Simulation summary

| Compound | System | Functional | Remark | Log10 of the uptake rate on TiN(100) over that on Al2O3 (350 °C) |
|---|---|---|---|---|
| bare TiN(100) versus amorphous Al₂O₃ with 7.2 OH per nm² | initial uptake of tricarbonyl(cycloheptatriene)molybdenum after the inhibitor butanal (100 Pa; a layer with a one-molecule gap in each cell wherever it stays), 10 Pa precursor partial pressure | transition-state theory on rev-vdW-DF2//r2SCAN+rVV10 (no better than guessing on published processes) | this method missed its lab check on sticking probabilities; first steps on ideal surfaces, not a film's selectivity; one patch of a glass that a learned potential made; the slab has a lower form; this approach missed its lab check on selectivity; uptake on Al2O3 is rough; uptake on TiN(100) is rough | -10.3 |